DFT results

| crystal | system | measured | functional | remark | result |
|---|---|---|---|---|---|
| PdBi2 on diamond(001) | - | - | r2SCAN with HSE06 band edges | this method failed its lab check | electron barrier 4.26 eV; hole barrier 1.03 eV |
| Fm-3m SnTe(100) on Fm-3m TmN(100) | - | - | r2SCAN+rVV10 | - | work of separation 0.73 J/m²; shortest distance across 2.22 Å; interface dipole 0.86 eV |
| a-HfO2 gate dielectric on GaAs | - | the interface of GaAs with HfO2: valence band offset = 2.85 eV (GaAs's edge is the higher); the interface of HfO2 with GaAs: conduction band offset = 1.9 eV (in size) | r2SCAN with hybrid band edges | a learned potential made the glass; this method failed its lab check | electron barrier 2.20 eV; hole barrier 2.80 eV |
| trigonal HfS2(0001) on a rhombohedral CdCN2(11-20) substrate | - | - | r2SCAN+rVV10 with HSE06 band edges | - | valence offset (film less substrate) -0.98 eV; conduction offset (film less substrate) -2.73 eV |
| HfRh on c-BN(001) | - | - | r2SCAN with HSE06 band edges | this method failed its lab check | electron barrier 3.03 eV; hole barrier 2.75 eV |
| interface of PbHfO3 with SrTi0.25Zr0.75O3, (001) orientation, at the in-plane lattice constant of PbHfO3 | - | - | a dielectric-dependent hybrid + spin-orbit coupling | - | hole barrier from the first layer into the second 0.982 eV; calculated first layer's gap 3.484 eV; calculated second layer's gap 4.640 eV |
| P impurity on a mixed (Ge,Si) site at the interface between Ti5Si3(0001) and Si0.5Ge0.5(111) | 1.88×10¹⁴ per cm² | - | DFT-r2SCAN | another sort of site lies lower; the contact is strongly strained; an idealized interface; this method failed its lab check | energy relative to the main interface site (in place of Si, in the second atomic layer of Ti5Si3) 0.00 eV; energy relative to the main interface site (in place of Si, in the third atomic layer of Ti5Si3) 0.82 eV; energy relative to the main interface site (as an interstitial, in the interior of Ti5Si3) -1.49 eV; energy relative to the main interface site (in place of Si, in the interior of Ti5Si3) 0.76 eV |
| hexagonal NbN(10-10)/hexagonal SrAg5(10-10) interface | - | - | r2SCAN+rVV10 | - | work of separation 1.81 J/m²; shortest distance across 2.28 Å; contact potential 2.37 eV |
| P4/nmm SrHCl(001) on P-4m2 Si3Ge(210) [diamond structure (310)] | - | - | r2SCAN+rVV10 with HSE06 band edges | - | valence offset (film less substrate) -2.21 eV; conduction offset (film less substrate) 2.01 eV |
| tetragonal CdZnTe2(112) [zincblende (110)]/cubic Dy2O3(110) interface | - | - | r2SCAN+rVV10 | - | work of separation 0.59 J/m²; shortest distance across 1.98 Å; interface dipole 1.71 eV |
| CoGa3 on AlN(000-1) | - | - | DFT-r2SCAN | - | interface energy 1.77 J/m² |
| Fm-3m Mg2Si(111) on P63mc CdSe(0001)A | - | - | r2SCAN+rVV10 with HSE06 band edges | - | valence offset (film less substrate) 1.44 eV; conduction offset (film less substrate) 0.52 eV |
| tetragonal PdHg(111)/tetragonal W5Si3(100) interface | - | - | r2SCAN+rVV10 | - | work of separation 2.96 J/m²; shortest distance across 2.27 Å; contact potential 0.11 eV |
| I41/amd BaCu2O2(001) on Fm-3m GeTe(100) | - | - | r2SCAN+rVV10 | - | work of separation 1.07 J/m²; shortest distance across 1.91 Å; interface dipole -1.47 eV |
| a-Sc0.6Hf0.4O1.7 gate dielectric on GaN | - | - | r2SCAN with hybrid band edges | a learned potential made the glass; this method failed a lab check: barrier for electrons | electron barrier 1.791 eV |
| orthorhombic ZnGeN2(100) on an orthorhombic Zn2SnO4(101) [spinel (111)] substrate | - | - | r2SCAN+rVV10 with HSE06 band edges | - | valence offset (film less substrate) 1.09 eV; conduction offset (film less substrate) 1.54 eV |
| interface of In0.6875Ga0.3125As0.625P0.375 with InP0.75As0.25, (001) orientation, at the in-plane lattice constant of InP | - | - | HSE06 + spin-orbit coupling | - | electron barrier from the first layer into the second 0.121 eV; hole barrier from the first layer into the second 0.137 eV; calculated first layer's gap 0.836 eV; calculated second layer's gap 1.094 eV |
| 2D heterostructure WTeSe/HfSe2 | - | - | r2SCAN+rVV10 with HSE06 band edges | - | electron barrier from the lower sheet into the upper 0.815 eV |
| monoclinic Al2O3(100)/cubic BeTe(110) interface | - | - | r2SCAN+rVV10 | - | work of separation 0.26 J/m²; shortest distance across 1.62 Å; interface dipole -1.23 eV |
| ScPt3 on GaAs(001) | - | - | r2SCAN with HSE06 band edges | this method failed its lab check | electron barrier 0.23 eV; hole barrier 1.00 eV |
| film of largely disordered La3Cu on a-ZrO2, with 2 O/nm² at the interface | - | - | DFT-r2SCAN | a learned potential made the glass | work function of the parted electrode 2.779 eV; unrelaxed work of separation 3.987 J/m² |
| P42/nmc Zn3P2(100) on Pnma YScO3(001) | - | - | r2SCAN+rVV10 | - | work of separation 1.50 J/m²; shortest distance across 1.90 Å; interface dipole 0.88 eV |
| tetragonal NbRu(101)/tetragonal Cu2ZnGeS4(001) | - | - | r2SCAN+rVV10 with HSE06 band edges | this method failed a lab check: a barrier's change between two metals on one substrate | electron barrier 0.88 eV; hole barrier 0.78 eV |
| Ca3Au on Si(001) | - | - | r2SCAN with HSE06 band edges | this method failed its lab check | electron barrier 0.13 eV; hole barrier 0.99 eV |